Calculated properties

Task: estimate the HSE06 band edges on the r2SCAN+rVV10 line-up result for a P4mm PbTiO3(001) ferroelectric capacitor with SrO-terminated SrRuO3(001) top and bottom electrodes in short circuit (17 cation planes thick, ending in TiO2, cubic perovskite SrRuO3 strained to fit the film, abrupt single-domain model, with Sn in place of all the outermost cations at its top interface, polarized away from the top interface) (remark: this method missed its lab check; sensitive to spin; carriers spilled into the film in r2SCAN+rVV10, so barriers and fields reflect a pinned band edge, not the interface).
Answer: electron injection barrier at the electrode from which the polarization points away 1.74 eV, n-type Schottky barrier with polarisation pointing towards the interface 0.24 eV, p-type SBH (polarization away from the interface) 1.11 eV and Schottky barrier for holes Φ_Bp (P toward the contact) 2.61 eV

Q: What does rev-vdW-DF2 give for the band of the antisymmetric stretch of H bonded to two Si (one mode per cell) at the reacting site after the step Cl* + H* → HCl(g) (with both atoms from the first of two neighbouring top atoms that aren't dimerised (SiH-Cl and SiH-H); each site atom also has an outer H) on otherwise H-covered Ge(001)-2×1, with its top layer of Si (2.6 nm² cell) (remark: the product may have lower forms)?
A: The harmonic wavenumber is 1554 cm-1.

Q: What does r2SCAN ΔSCF on HSE06 geometries give for a Si atom (bonded to 4 O at 1.60 to 1.68 Å; 2.3 Å from the defect's centre; 2.9 Å into the amorphous SiO2 from the interface) at an O vacancy (charge +2; 4.6 Å into the amorphous SiO2 from the interface) in a stack of orthorhombic Hf0.5Zr0.5O2(100) on amorphous SiO2 (remark: atoms' shifts narrowly missed their lab check; one small model of the interface; the alloy is an ordered stand-in; atoms move off their sites; the frozen core made Si's shifts 12% too large in test molecules)?
A: The Si 2p binding energy shift with respect to the same atom without the defect is 0.50 eV.

Task: estimate the HSE06 on r2SCAN geometries result for an O atom (bonded to 1 In, 1 Ga and 2 Zn at 1.87 to 2.21 Å) in amorphous 1:3:2 indium-gallium-zinc oxide (sample 4, generated by quenching, no defect introduced) (remark: such values missed their lab check; a learned potential made the glass).
Answer: C_Q(¹⁷O) 2.73 MHz

Q: What does r2SCAN-D4/SMD//B3LYP-D4 with no outer waters give for the aqueous conversion of [Zn(NH3)5]²⁺ (trigonal bipyramidal, singlet) to [Zn(NH3)5(H2O)]²⁺ (octahedral, singlet) (H₂O(l) used to balance the equation) (remark: not checked against measurements)?
A: The standard Gibbs free energy change at 25 °C is 7.8 kJ mol⁻¹.

Task: estimate the r2SCAN result for a Zn atom (bonded to 4 O; 2.11 Å from the defect) at interstitial H (charge -1; as a hydroxyl; nearest metals Zn at 2.1 Å, In at 2.5 Å, In at 2.5 Å, In at 2.6 Å and In at 3.2 Å) in amorphous indium-zinc oxide (5:1 In:Zn) (remark: such values missed their lab check; a learned potential made the glass; it may ionize in a larger cell; metals trap two of the electrons, and in HSE06 such forms are almost never as stable as charge +1).
Answer: C_Q(⁶⁷Zn) 34.6 MHz and EFG asymmetry parameter η 0.89

Task: estimate the rev-vdW-DF2 result for CH2CHCHCH adsorbed on the Ru (10-11) facet.
Answer: minimum adsorbate–surface C–Ru distance 2.04 angstrom, maximum C-H bond length within the adsorbate 1.13 angstrom and longest C-C bond length in the adsorbate 1.47 angstrom

Q: What does HSE06 give for a Sb atom occupying a Te lattice site (Sb_Te) in 2H-molybdenum(IV) telluride [P6_3/mmc] (remark: a further charge may be stable; not checked against measurements)?
A: The most positive stable charge state is 0.00 e and the lowest stable charge state q is -1 e.

Task: estimate the r2SCAN result for substitutional N on the O site in amorphous In-Zn-O (In:Zn = 1:3) (E_F at the CBM, chemical potentials referenced to ½N2 and ½O2) (remark: a learned potential made the glass; not checked against measurements, and a related check on crystals missed).
Answer: SD of E_form over sites (charge state +1) 0.54 eV and SD of E_form over sites (charge state -1) 0.24 eV

Task: estimate the rev-vdW-DF2 result for the reaction SiClCH3* → CH3* + SiCl* on Ir(111) (remark: this method missed its lab check).
Answer: activation energy from the adsorbed reactant 0.64 eV

Q: What does RPBE ΔSCF on r2SCAN+rVV10 geometries give for a surface Pt atom (bonded to 9 Pt; level with the surface's top heavy atom; one of 16 alike) of bare Pt(111)?
A: The Pt 4f7/2 core-level binding energy relative to E_F (calibrated against one experimental peak) is 70.70 eV and the Pt 4f7/2 relative binding energy (substrate line set to zero) is -0.36 eV.

Task: estimate the r2SCAN ΔSCF result for an In atom (with a share of the trapped electrons; neighbours O at 2.21, 2.21, 2.26, 2.30 and 2.37 Å; nearest metal In at 3.22 Å; 1.79 Å from the defect) at an O vacancy (charge 0; the missing O was bonded to 3 In; nearest metals In at 1.7 Å, In at 1.8 Å, In at 2.8 Å, In at 3.3 Å and In at 3.7 Å) in amorphous indium-zinc oxide (2:1 In:Zn) (remark: not checked against measurements; a learned potential made the glass).
Answer: In 3d binding energy relative to the average for indium in the defect-free film 0.02 eV

Q: What does r2SCAN give for vacancy-assisted Ag migration in titanium disilicide [Fddd] (replacing titanium, with a titanium-site vacancy as its partner, axes labelled in order of increasing length a, b, c)?
A: The Q_B(Ag, TS) from Bader charge analysis is -0.36 e, the magnetic moment of Ag at the transition state is 0.0 μ_B, the transition-state relaxation volume is 10.2 Å³, the minimum Ag-Si distance at the transition state is 2.49 angstrom and the minimum Ag-Ti distance at the transition state is 2.99 angstrom.

Task: estimate the HSE06 on r2SCAN geometries result for a Zn atom (neighbours O at 1.95, 1.99 and 2.05 Å; nearest metal Ga at 2.67 Å; 1.63 Å from the defect) with the most spin in its sphere at an O vacancy (charge +1; the missing O was bonded to 1 Ga and 2 Zn; nearest metals Ga at 1.6 Å, Zn at 1.6 Å, Zn at 2.5 Å, Ga at 3.3 Å and Ga at 3.3 Å) in amorphous gallium-zinc oxide (1:1 Ga:Zn) (remark: not checked against measurements; a learned potential made the glass; the isotropic part lacks core polarization; this form is never the stable one in HSE06).
Answer: ⁶⁷Zn Fermi contact coupling constant 381 MHz, principal value of A(⁶⁷Zn) with the smallest magnitude 369 MHz, principal ⁶⁷Zn hyperfine coupling constant of intermediate magnitude 370 MHz and principal value of A(⁶⁷Zn) with the largest magnitude 405 MHz

Q: What does RPBE//rev-vdW-DF2 give for the reaction SiHI2* → SiI2* + H* on Si-terminated tetragonal MoSi2(112)?
A: The activation energy from the adsorbed reactant is 0.53 eV.

Task: estimate the r2SCAN ΔSCF result for an O atom (neighbours Ga at 1.83 Å (which has 4 O), Zn at 1.96 Å (4 O), In at 2.13 Å (6 O)) in InGaZnO4 (amorphous, quench rate = 270 K/ps) (sample 1, generated by quenching, no defect introduced) (remark: not checked against measurements; a learned potential made the glass).
Answer: O 1s binding energy relative to the average for oxygen in the defect-free film -0.04 eV

Q: What does scalar-relativistic Hartree-Fock give for a two-atom system of uncharged Tc and Pb in free space (lowest electronic state found, relative to the separated-atom limit) (remark: not checked against measurements; lacks spin-orbit coupling, which matters here)?
A: The potential energy of interaction with the atoms 1.8 Å apart is 13.54 eV, the potential energy of interaction with the atoms 2 Å apart is 5.799 eV, the potential energy of interaction with the atoms 2.2 Å apart is 1.934 eV and the potential energy of interaction with the atoms 2.4 Å apart is 0.121 eV.

Q: What does B2GP-PLYP-D3(BJ)//ωB97X-D3(BJ) give for gaseous GeH2(iPr) (name: dihydrido(isopropyl)germanium) (remark: not checked against measurements)?
A: The VIE is 7.87 eV, the adiabatic ionisation potential (AIP) is 7.05 eV, the vertical electron affinity is 0.81 eV, the EA_ad is 1.43 eV and the negative-ion vertical detachment energy is 1.94 eV.

Task: estimate the r2SCAN+rVV10 result for monoclinic (P21/c) ZrO2 with Ba on 6.25% of the cation sites and compensating vacancies on 3.12% of the O sites (clamped to the polar phase's (001) plane at 0% biaxial strain, in its own lowest orientation, one quasi-random Zr30Ba2O62 cell).
Answer: monoclinic angle β 98.0 degrees, cell volume normalized per cation site 35.24 Å³ and in-plane film stress, averaged over the two in-plane directions (tensile > 0) -0.6 GPa

Task: estimate the HSE06-D3(BJ)//r2SCAN+rVV10 result for the ligand transfer F* + HCl → Cl* + HF, which hands Cl to a top Al atom (originally bonded to 3 O and 3 F) on fluorinated α-phase Al2O3(0001) with 15.3 F per square nanometre (simulation cell with a 1.37 nm² cross-section parallel to the surface) (remark: not checked against measurements).
Answer: ΔE_ads before reaction (negative if bound) -0.17 eV, overall reaction energy, separated reactants to separated products 0.95 eV, reaction energy to the adsorbed products, referenced to the separated reactants, excluding desorption 0.84 eV and desorption energy of the product molecule 0.11 eV

Q: What does HSE06 give for interstitial Au in alpha-quartz SiO2 [P3221] (charge +2, spin 1/2, about C2 symmetry, nucleus: Si with 4 O at 1.59 to 1.66 Å, 3.33 Å from the atom with the most spin, mean of 2 alike) (remark: the isotropic part lacks core polarization)?
A: The isotropic HFCC of ²⁹Si is 3.02 MHz and the anisotropic ²⁹Si hyperfine constant b (A∥ = a + 2b) is -0.30 MHz.

Task: estimate the r2SCAN+rVV10 on r2SCAN geometries result for an Ba atom inserted into amorphous SiO2 (q = 0, average of the lowest-energy sites of the cells) (remark: not checked against measurements; a learned potential made the glass).
Answer: E_sol (ref. bulk Ba) -1.16 eV and solution energy relative to an isolated Ba atom -3.36 eV

Task: estimate the r2SCAN result for Mg on Ti's site in anatase TiO2 [I41/amd] (in its lowest form at each charge) (remark: not checked against measurements).
Answer: minimum eigenvalue of the elastic dipole tensor P(q = -2), electron chemical potential at the VBM (positive for a defect that expands the host) 0.6 eV, intermediate principal value of the elastic dipole tensor (positive = expansive) for charge state -2, Fermi level at the VBM 8.0 eV and P_1 in the -2 charge state for E_F = E_v (elastic dipole principal values ordered P_1 ≥ P_2 ≥ P_3, positive for dilatation of the crystal) 8.0 eV

Task: estimate the HSE06 result for interstitial W in ZnTe [F-43m] (remark: a lower state may be missing; spin-orbit coupling matters here, and is left out; less sure for a partly filled d or f shell; a charge may not be stable; this method missed its lab check).
Answer: triple donor level (+3/+2) above E_v 0.28 eV, triple donor level (+3/+2) below E_c 2.04 eV, transition level (0/−2) above E_v 2.19 eV and transition level (0/−2) below E_c 0.13 eV

Q: What does r2SCAN give for CaCu2Ge2 [I4/mmm] (r2SCAN structure)?
A: The average Fermi velocity is 9.17 ×10⁵ m/s.

Task: estimate the r2SCAN result for Cu at the Ir/TiN coincidence phase boundary with (111) planes facing each other and Ti-terminated TiN (area per solute 1.02 nm², supercell with 16:13 surface cells, rotation angle 13.9°, in-plane strains in TiN of 0.8% and 0.8%) (remark: not checked against measurements; an idealized interface, with no sites tried inside the TiN; the conductor would break within itself first).
Answer: free-surface segregation energy of a solute from a substitutional site in bulk Ir to the TiN fracture surface (negative if bound) -0.18 eV

Q: What does r2SCAN give for P on N's site at the intrinsic stacking fault on (111) in boron nitride [F-43m] (net charge 0 e)?
A: The nearest-neighbor distance of P on the site nearest the fault plane is 1.771 angstrom, the nearest-neighbor distance of P far from the fault is 1.767 angstrom and the V_rel (far from the fault) is 10.8 Å³.

Q: What does HSE06 give for an O vacancy with added H near the interface of SiO2 on the polar faces of 4H-SiC (d = 0.9 Å into a-SiO2 from interface 1, 4H-SiC(0001) Si face / a-SiO2) (remark: one site in one model; the passivant doesn't stay bonded at the defect; this method missed its lab check)?
A: The C-13 Fermi contact hyperfine constant A_iso of the most spin-polarized atom, charge state 0 is 93.1 MHz.

Q: What does PBEsol on r2SCAN geometries give for vacancy-assisted Cu migration in molybdenum mononitride [Pnma] (on the Mo site, paired with a V_Mo, axes b < c < a, rich limits from the pure elements or spontaneous vacancy formation, competing phases ignored) (remark: the same calculation in r2SCAN missed its lab check; the perfect host can distort, which makes this less sure; a structure wasn't relaxed in its final electronic state; diffusion in real samples may be far faster)?
A: The activation energy of diffusion with equilibrium vacancies, Mo-rich is 3.68 eV and the activation energy of diffusion with equilibrium vacancies, N-rich is 2.61 eV.

Task: estimate the ωB97M-V/C-PCM//B3LYP-D4 with no outer waters result for the ligand-exchange equilibrium [VO(OH)3] + HF ⇌ [VOF(OH)2] + H2O in water (remark: not checked against measurements, and ωB97M-V/SMD's mean absolute error on binding constants is 8.1 log units).
Answer: log_10 K (25 °C) 3.9

Task: estimate the r2SCAN-D4//ωB97X-D3(BJ) result for electron-induced dipolar dissociation (DD) of an isolated Cr(OH) molecule into Cr⁺ and [OH]⁻ (remark: not checked against measurements).
Answer: thermochemical threshold at 0 K 9.37 eV

Task: estimate the HSE06 on r2SCAN geometries result for an O atom (bonded to 1 In and 2 Zn; 2.59 Å from the defect) at interstitial H (charge -1; as H on metal; nearest metals Zn at 1.7 Å, Zn at 1.8 Å, In at 2.1 Å, Zn at 3.1 Å and Zn at 3.7 Å) in amorphous indium-zinc oxide (1:2 In:Zn) (remark: such values missed their lab check; a learned potential made the glass; usually not the lowest form at this charge; the sign means little, as η is near 1).
Answer: C_Q(¹⁷O) -4.80 MHz